DFT results

compound, functional, remark, result
I4/mmm BaO2(001) on P4mm BaTiO3(210), r²SCAN+rVV10, -, work of separation 1.15 J/m^2; shortest distance across the interface 2.05 Å; interfacial dipole -0.698 eV
Ag2SO4(011) [Fddd] on VFeSb(110) [F-43m], r²SCAN+rVV10, -, work of separation 1.72 J/m^2; shortest distance across the interface 1.98 Å; interfacial dipole -0.268 eV
Cu3Al(021) [Pmmn] on LaSe(100) [Fm-3m], r²SCAN+rVV10, -, work of separation 1.82 J/m^2; shortest distance across the interface 2.69 Å; contact potential difference (CPD) 2.58 eV
Mn in the Cu matrix (T = 900 K), r²SCAN, -, free energy of grain boundary segregation -0.244 eV; segregation energy at the most favourable site -0.346 eV; volume change per solute atom 3.48 Å3
VSi2/CdS(10-10) interface, r²SCAN with HSE06 band edges, this method failed a lab check: a barrier's change between two contacts on one III–V crystal; this method failed a lab check: a barrier's change between two nitrides or other such compounds on Si or Ge, ΦBn 0.318 eV; ΦBp 1.85 eV
Ag2SO4(011) [Fddd] on BaTiO3(11-20) [R3m], r²SCAN+rVV10, -, work of separation 1.28 J/m^2; shortest distance across the interface 2.31 Å; interfacial dipole -0.327 eV
ZrGe(110) [Pnma] on MgSe(100) [Fm-3m], r²SCAN+rVV10, this method failed a lab check: work of separation, work of separation 0.743 J/m^2
Pmn21 Cu2HgSiS4(110) on Pmc21 AlGaN2(010) [wurtzite (10-10)], r²SCAN+rVV10 with HSE06 band edges, -, hole barrier from Cu2HgSiS4 into AlGaN2 1.65 eV; electron barrier from AlGaN2 into Cu2HgSiS4 -1.10 eV